First-principles data

Task: estimate the rev-vdW-DF2 result for the reaction Mo(CH2CHCH2)(Cp)* → Mo(CH2CHCH2)* + (Cp)* on Mo(321) (remark: the barrier may be too low, as DFT didn't follow the whole path; the barrier may be far too high, as the path may not begin at the reactant's lowest pose).
Answer: TS Mo···C distance (bond cleavage) 3.19 Å, rigid-slab imaginary frequency at the first-order saddle point, given as a positive number 17 1/cm, net QTAIM charge on the adsorbate in the transition state -1.04 e and zero-point energy correction to the forward activation energy 0.04 eV

Q: What does rev-vdW-DF2 give for the reaction Mo(NH2)(Cp)* → Mo(NH2)* + (Cp)* on Mo/N-terminated β-Mo2N(001) (remark: DFT didn't follow the whole path)?
A: The TS Mo···C distance (bond cleavage) is 3.67 Å, the rigid-slab imaginary frequency at the first-order saddle point, given as a positive number is 70 1/cm, the net QTAIM charge on the adsorbate in the transition state is -0.81 e and the zero-point energy correction to the forward activation energy is -0.07 eV.